Calculated properties

When the etch step (*Ge)2(*SiH)Ge(OH) + H2O(g) + H2O(g) → (*Ge)(*SiH)Ge(OH)2 + *GeH + H2O(g) (H2O breaking the Ge-Ge back bond, with a second H2O as the proton's relay) on H-terminated Si$_{0.5}$Ge$_{0.5}$(100)-(2×1) with one H per dimer atom (A$_{cell}$ = 1.22 nm²) is calculated with r2SCAN+rVV10 (remark: one random arrangement of the alloy), the μ$_{⊥}$(TS) − μ$_{⊥}$(initial surface) per cell, positive toward the vacuum is 0.32 e Å and the outward surface dipole change per cell from before to after the step, with any gas-phase product removed is 0.12 e Å.
We ran r2SCAN+rVV10 on the etch step (*O)3SiF + HF(g) + H2O(g) → (*O)2SiF2 + *OH + H2O(g) (HF breaking the Si-O back bond, with H2O as the proton's relay; once the site has reacted with 1 HF) on bare (0001) surface of α-quartz SiO$_{2}$, capped by siloxane (Si–O–Si) bridges (A$_{cell}$ = 1.44 nm²) and found that its outward surface dipole change per cell from before to after the step, with any gas-phase product removed is 0.04 e Å.
We ran r2SCAN+rVV10 on the etch step (*Si)2(*SiCl)CCl → the surface without it + CCl2(g) (CCl2 leaving, with its neighbour's Cl; C in place of the reacting Si atom) on Si(100)-2×1 with the dangling bond of every dimer atom saturated by one Cl (A$_{cell}$ = 1.18 nm²) (remark: the saddle covers only part of the step) and found that its μ$_{⊥}$(TS) − μ$_{⊥}$(initial surface) per cell, positive toward the vacuum is 0.21 e Å, its transition-state Hirshfeld charge of the reacting carbon atom is -0.09 e and its transition-state Hirshfeld charge of the reacting chlorine atom is 0.08 e.